Simulation summary

## HfMo3 [P4/mmm]
PET-OMAD-S (machine-learned potential) results
GH: 59.40 GPa
E_VRH: 162.2 GPa
C11: 275.5 GPa
C12: 188.3 GPa
C13: 142.1 GPa
C33: 315.8 GPa

## NiNbTi [No. 46]
SevenNet-0 (machine-learned potential) results
GH: 33.61 GPa
E_VRH: 94.86 GPa
Poisson's ratio (Voigt–Reuss–Hill average): 0.411
polycrystalline longitudinal elastic wave velocity vl: 5.553 km s⁻¹
aggregate shear-wave velocity VS: 2.158 km s⁻¹
θD^el: 293.4 K

## ScZrTi2P2 [I4mm]
PET-MAD-S 1.6 (machine-learned potential) results
GH: 74.79 GPa
E_VRH: 186.8 GPa
C11: 189.2 GPa
C12: 96.49 GPa
C13: 74.32 GPa
C33: 247.6 GPa

## Zn2Rh4TiGe [No. 123]
PET-OMat-S (machine-learned potential) results
GH: 68.43 GPa
E_VRH: 182.9 GPa
C11: 287.1 GPa
C12: 112.3 GPa
C13: 156.7 GPa
C33: 250.1 GPa

## In2GeS [No. 166]
PET-MAD-S 1.6 (machine-learned potential) results
GH: 21.29 GPa
E_VRH: 57.12 GPa
C11: 86.51 GPa
C12: 52.04 GPa
C13: 40.39 GPa
C33: 102.5 GPa

## PtZrS2Se2 [No. 164]
rVV10 results
GH: 24.16 GPa
E_VRH: 60.50 GPa
C11: 130.8 GPa
C12: 35.29 GPa
C13: 17.20 GPa
C33: 37.48 GPa

## Ag2HfBr4Cl2 [C2/m]
PET-OMAD-S+D3(BJ) (machine-learned potential) results
GH: 6.79 GPa
E_VRH: 18.59 GPa
frequency of the highest optical mode at Γ in the computed cell: 287.7 cm⁻¹
energy of mixing ΔE_mix (reference states: Ag2HfCl6 and Ag2HfBr6, both in space group P-31m): -3.041 meV per atom
Poisson's ratio (Voigt–Reuss–Hill average): 0.368

## BaLaZnIn3 [P3m1]
MACE-MPA-0 (machine-learned potential) results
GH: 19.20 GPa
E_VRH: 47.35 GPa
frequency of the highest optical mode at Γ in the computed cell: 152.2 cm⁻¹
Poisson's ratio (Voigt–Reuss–Hill average): 0.233
polycrystalline longitudinal elastic wave velocity vl: 2.971 km s⁻¹
aggregate shear-wave velocity VS: 1.753 km s⁻¹

## Hf3NbNi2 [Fmm2]
PET-OMat-S (machine-learned potential) results
GH: 34.35 GPa
E_VRH: 95.02 GPa
Poisson's ratio (Voigt–Reuss–Hill average): 0.383
polycrystalline longitudinal elastic wave velocity vl: 3.899 km s⁻¹
aggregate shear-wave velocity VS: 1.697 km s⁻¹
θD^el: 220.6 K

## HfMnRu2 [P4/mmm]
MACE-MPA-0 (machine-learned potential) results
GH: 111.0 GPa
E_VRH: 281.8 GPa
C11: 337.1 GPa
C12: 124.8 GPa
C13: 141.4 GPa
C33: 342.7 GPa

## CdZn3O2SeS [No. 1]
SevenNet-0 (machine-learned potential) results
GH: 24.01 GPa
E_VRH: 64.90 GPa
frequency of the highest optical mode at Γ in the computed cell: 399.2 cm⁻¹
energy of mixing ΔE_mix (reference states: Zn3CdO2S2 and Zn3CdO2Se2, both in space group C2): 5.951 meV per atom
Poisson's ratio (Voigt–Reuss–Hill average): 0.351
polycrystalline longitudinal elastic wave velocity vl: 4.460 km s⁻¹

## La2AsS [No. 123]
PET-OMAD-S (machine-learned potential) results
GH: 23.36 GPa
E_VRH: 63.30 GPa
C11: 103.2 GPa
C12: 87.36 GPa
C13: 24.72 GPa
C33: 173.2 GPa

## InLiAs [No. 164]
PET-MAD-S 1.6 (machine-learned potential) results
GH: 28.30 GPa
E_VRH: 70.04 GPa
C11: 83.82 GPa
C12: 24.58 GPa
C13: 23.80 GPa
C33: 88.16 GPa

## ZnPdRhMg [No. 216]
MACE-MPA-0 (machine-learned potential) results
GH: 54.20 GPa
E_VRH: 141.9 GPa
C11: 165.3 GPa
C12: 103.7 GPa
C44: 79.10 GPa
Poisson's ratio (Voigt–Reuss–Hill average): 0.309

## AlIn4CuTe8 [No. 111]
PET-OMat-S (machine-learned potential) results
GH: 13.36 GPa
E_VRH: 33.57 GPa
C11: 34.16 GPa
C12: 16.17 GPa
C13: 18.15 GPa
C33: 33.41 GPa

## AlB2N2P [No. 119]
PET-OMat-S (machine-learned potential) results
GH: 166.2 GPa
E_VRH: 391.1 GPa
C11: 444.5 GPa
C12: 31.62 GPa
C13: 116.0 GPa
C33: 401.1 GPa

## Zn4Cd2S3Se3 [No. 156]
Stillinger-Weber (force field) results
GH: 34.69 GPa
E_VRH: 89.69 GPa
C11: 115.5 GPa
C12: 50.74 GPa
C13: 46.35 GPa
C33: 131.9 GPa

## Cu4PtIr3 [No. 123]
PET-OMAD-S (machine-learned potential) results
GH: 80.38 GPa
E_VRH: 215.5 GPa
C11: 355.4 GPa
C12: 196.7 GPa
C13: 175.8 GPa
C33: 257.7 GPa

## MgZn5S2Te4 [Cm]
GGA-PBEsol results
GH: 23.78 GPa
E_VRH: 62.26 GPa
frequency of the highest optical mode at Γ in the computed cell: 318.4 cm⁻¹
energy of mixing ΔE_mix (reference states: Zn3STe2 and Mg3STe2, both in space group Imm2): -8.543 meV per atom
Poisson's ratio (Voigt–Reuss–Hill average): 0.309
polycrystalline longitudinal elastic wave velocity vl: 4.131 km s⁻¹

## CO2 [No. 96]
GGA-PBEsol results
GH: 137.8 GPa
E_VRH: 306.4 GPa
C11: 344.3 GPa
C12: 24.30 GPa
C13: 61.91 GPa
experimental value: CO2 (solid, Pa-3): Young's modulus 13.12 GPa (80 K)

## NiZnK4Se4 [No. 12]
SevenNet-l3i5 (machine-learned potential) results
GH: 12.02 GPa
E_VRH: 31.24 GPa
frequency of the highest optical mode at Γ in the computed cell: 199.3 cm⁻¹
Poisson's ratio (Voigt–Reuss–Hill average): 0.300
polycrystalline longitudinal elastic wave velocity vl: 3.437 km s⁻¹
aggregate shear-wave velocity VS: 1.838 km s⁻¹

## LaAg2As2 [No. 164]
SevenNet-l3i5 (machine-learned potential) results
GH: 18.50 GPa
E_VRH: 50.70 GPa
C11: 103.6 GPa
C12: 48.78 GPa
C13: 47.28 GPa
C33: 94.40 GPa

## TiSiO4 [No. 30]
PET-MAD-S 1.6+D3(BJ) (machine-learned potential) results
GH: 125.7 GPa
E_VRH: 326.6 GPa
Poisson's ratio (Voigt–Reuss–Hill average): 0.299
polycrystalline longitudinal elastic wave velocity vl: 9.970 km s⁻¹
aggregate shear-wave velocity VS: 5.335 km s⁻¹
θD^el: 860.2 K

## PtAgWV [No. 47]
PET-OMat-S (machine-learned potential) results
GH: 76.21 GPa
E_VRH: 203.9 GPa
Poisson's ratio (Voigt–Reuss–Hill average): 0.338
polycrystalline longitudinal elastic wave velocity vl: 4.628 km s⁻¹
aggregate shear-wave velocity VS: 2.291 km s⁻¹
θD^el: 307.9 K